First-principles data

## VW8 (I4/mmm), (100) surface, 9.4 Å film
HISS results
computed band gap: 0.00 eV

## Hf₃InN₄Zr₂ (Cm, monoclinic)
r2SCAN results
computed band gap: 0.00 eV

## Y5PtAu4 (P4/mmm), (101) surface, 10.4 Å film
HSE06 results
computed band gap: 0.00 eV

## As₈Co₃FeRh₄ (Cm, monoclinic)
HSE06 results
computed band gap: 0.00 eV

## Ca3Pt4Si2 (C2/m), (010) surface, 8.5 Å film
HSE06 results
computed band gap: 0.00 eV

## Cu₄RuY₅ (P4/mmm, tetragonal)
PBEsol results
computed band gap: 0.00 eV

## Al₅Ru₆Ti (Cmmm, orthorhombic), (010) face, 19.0 Å slab
HSE06 results
computed band gap: 0.00 eV

## Se₄Sn₅ (P2₁/c, monoclinic)
TM results
computed band gap: 0.00 eV

## V5WRu4 (P4/mmm)
r2SCAN+SOC results
computed band gap: 0.00 eV

## Hg₃Se₂Te (Cc, monoclinic), (010) face, 20.0 Å slab
LDA results
computed band gap: 0.00 eV

## MnRhZr₂ (P4/mmm, tetragonal), (110) face, 4.5 Å slab
PBEsol results
computed band gap: 0.00 eV

## Cl₂SSr₂ (C2/m, monoclinic)
DD-PBE0 results
computed band gap: 6.13 eV

## CdSe₄TeZn₄ (R3m, rhombohedral)
HSE06 results
computed band gap: 0.66 eV

## lithium metasilicate (Li₂SiO₃) (Cmc2₁, orthorhombic), (110) face, 4.7 Å slab
r2SCAN+D3(BJ) results
computed band gap: 4.51 eV

## Pd₂Pt₈Rh (C2/m, monoclinic), (100) face, 6.8 Å slab
MVS results
computed band gap: 0.00 eV

## SSr₄Te₃ (Cmmm, orthorhombic)
HSEsol results
computed band gap: 2.31 eV

## Bi3InTe6 (Cmc21)
PBEsol+D3(BJ) results
computed band gap: 0.15 eV

## AuBa₂P (Fm-3m, cubic), (110) face, 13.8 Å slab
HSE06 results
computed band gap: 0.87 eV

## CrPt₄V₃ (I4/mmm, tetragonal)
r2SCAN results
remark: doubtful
computed band gap: 0.00 eV

## Mg2TiAu3 (P4/mmm), (110) surface, 6.7 Å film
HSE06 results
computed band gap: 0.00 eV

## AlPt₅ (P-62m, hexagonal), (10-10) face, 12.4 Å slab
TASK results
computed band gap: 0.00 eV

## Ag₆LaSr₂ (P6/mmm, hexagonal)
HSE06 results
computed band gap: 0.00 eV

## In₂MoO₈Sn (Cmmm, orthorhombic)
SCAN+rVV10 results
computed band gap: 1.20 eV

## lanthanum disilicate (La₂Si₂O₇) (C2/m, monoclinic), (110) face, 17.0 Å slab
HISS results
computed band gap: 6.05 eV